compound  space group  system  theory  remark  E_surf [J/m^2]  measured
alpha-cristobalite silica(001) surface  P41212, no. 92  7.1 Å thick layer  LDA  doubtful: it includes the strain energy of another functional's geometry  2.2  SiO2 (amorphous): mean surface energy = 0.26 J/m² (296 K, total surface energy, anhydrous, heat of solution)
TaNbCN(010) surface  Cm, no. 8  6.0 Å thick layer  LDA  doubtful: it includes the strain energy of another functional's geometry  3.3  -
YAlO3  R-3c  (11-20) surface, 7.9 Å film  PBE  doubtful: it includes the strain energy of another functional's geometry  1.3  -
delafossite LaCuO2(11-20) surface  R-3m, no. 166  7.6 Å thick layer  PET-MAD-S 1.6 (machine-learned potential)  -  0.8  -
WSiO4(110) surface  I41md, no. 109  4.3 Å thick layer  PBE  doubtful: it includes the strain energy of another functional's geometry  0.8  -
CoPtGeSi(010) surface  Pmc21, no. 26  12.1 Å thick layer  r2SCAN  doubtful: it includes the strain energy of another functional's geometry  1.9  -
HfSiC2(11-20) surface  R3m, no. 160  5.0 Å thick layer  PET-MAD-S 1.6 (machine-learned potential)  -  1.9  -
titanium tantalum carbide TiTaC2  R-3m, no. 166  (11-20) facet, 4.6 Å thick layer  PBEsol  -  4.0  -
zirconium dodecaboride(001) surface  Fm-3m, no. 225  11.1 Å thick layer  PET-OMAD-S (machine-learned potential)  -  3.5  -
FePtNi  P3m1  (11-20) surface, 6.6 Å film  PBEsol  -  2.3  -
Ag  Fm-3m  (001) surface, 8.2 Å film  r2SCAN  -  1.0  Ag (Fm-3m): mean surface energy = 1.14 J/m² (crystal-vapor)
WC-type MoN  P-6m2  (11-20) surface, 7.2 Å film  PBE  -  1.9  -
Co2Cu intermetallic  P2/m, no. 10  (001) facet, 18.5 Å thick layer  PET-OMat-S (machine-learned potential)  -  1.7  -
iridium palladium nickel germanide IrPd2NiGe2  P4/nmm, no. 129  (100) facet, 3.7 Å thick layer  PBE  doubtful: it includes the strain energy of another functional's geometry  1.4  -
AuAgAl  R3m  (11-20) surface, 5.9 Å film  PBEsol  -  1.1  -
BAl2P2As(100) surface  Imm2, no. 44  5.5 Å thick layer  CHGNet 0.3.0 (machine-learned potential)  -  0.4  -
CuGaO2  Pna21  (100) surface, 10.7 Å film  PBEsol  -  0.8  -
Cd5S2SeTe2  R3m  (11-20) surface, 6.5 Å film  PET-MAD-S 1.6 (machine-learned potential)  -  0.3  -
ScInN2  P3m1  (11-20) surface, 3.6 Å film  PBEsol  doubtful: it includes the strain energy of another functional's geometry  1.4  -
KF  Fm-3m  (001) surface, 21.3 Å film  PBEsol  -  0.2  -
Ag2CuSn intermetallic  Pmn21, no. 31  (100) facet, 6.9 Å thick layer  LDA  -  1.0  -
zirconium tantalum carbide ZrTa2C3  Immm, no. 71  (001) facet, 19.3 Å thick layer  PET-OMat-S (machine-learned potential)  -  3.4  -
calcium manganese silicide CaMnSi  P4/nmm, no. 129  (100) facet, 3.9 Å thick layer  LDA  doubtful: it includes the strain energy of another functional's geometry  1.4  -
Tl3AsSe2S(010) surface  Cm, no. 8  14.4 Å thick layer  MS2  doubtful: it includes the strain energy of another functional's geometry  0.2  -